DFT results

When Si on Al's site with added H near the interface of amorphous Al2O3 on amorphous InGaZnO4 (0.9 Å into the amorphous Al2O3 from interface 1) is calculated with HISS (remark: one site in one model; a metastable level in HSE06; the passivant doesn't stay bonded at the defect; the same calculation in HSE06 missed its lab check), the transition level above valence band of amorphous InGaZnO4 (+1/0) is 2.02 eV.

We ran HISS on oxygen vacancy (V_O) close to the interface between amorphous SiO2 and amorphous InGaZnO4 (at a depth of 0.7 Å in amorphous InGaZnO4 from interface 2) (remark: one site in one model; one charge is only metastable; the glass itself may hold the carrier; includes a wider rearrangement of the stack; an unsure charge correction; a lower structure may be missing; the same calculation in HSE06 missed its lab check) and found that its transition level above valence band of amorphous InGaZnO4 (+2/+1) is 4.13 eV and its transition level above valence band of amorphous InGaZnO4 (+2/0) is 3.91 eV.